crystal & symmetry & theory & result \\
\hline
Ca2LaZn6 & #191 & r2SCAN meta-GGA & electric field gradient Vzz at Ca -0.46 ×10²¹ V/m²; asymmetry parameter of the electric field gradient at Ca 0.00; magnitude of the Ca quadrupole coupling constant 0.453 MHz; highest NQR transition frequency for Ca 0.097 MHz; electric field gradient Vzz at La -7.27 ×10²¹ V/m²; asymmetry parameter of the electric field gradient at La 0.00 \\
Y2CoIrB2N2 & #115 & r2SCAN meta-GGA & CIELAB lightness 67; a* value 4; color parameter b* 3; metric chroma C*ab 4 \\
K4(O2)F6 & #2 & r2SCAN with spin–orbit coupling & spin splitting of the valence band 0.00 meV; valence-band spin-splitting constant 0.00 eV Å; spin splitting of the conduction band 0.00 meV; spin-splitting parameter α of the conduction band 0.00 eV Å \\
Ba4InGe & #2 & r2SCAN meta-GGA & formation energy from the elements -0.5 eV per atom \\
AgCoTeO6 & #9 & r2SCAN+U & elastic constant C44 34.8 GPa; elastic constant C55 32.5 GPa; elastic constant C66 74.9 GPa; elastic constant C15 10.7 GPa; elastic constant C25 2.5 GPa; elastic constant C35 13.7 GPa \\
Ba3Pt3Ga & #12 & r2SCAN meta-GGA & resistivity–mean free path product along the worst axis 59.8 ×10⁻¹⁶ Ω m² \\
CsLaSeS & #160 & r2SCAN+rVV10 shifted to the HSE06 gap & refractive index in the long-wavelength limit 2.18; electronic dielectric constant 4.77; refractive index n (λ = 589 nm) 2.30; long-wavelength refractive-index anisotropy 0.080; 589 nm birefringence 0.105; Abbe number 13 \\
LaRuZn4 & #51 & r2SCAN meta-GGA & electric field gradient Vzz at La 17.0 ×10²¹ V/m²; asymmetry parameter of the electric field gradient at La 0.17; magnitude of the La quadrupole coupling constant 84.8 MHz; highest NQR transition frequency for La 18.1 MHz; electric field gradient Vzz at Ru 12.5 ×10²¹ V/m²; asymmetry parameter of the electric field gradient at Ru 0.64 \\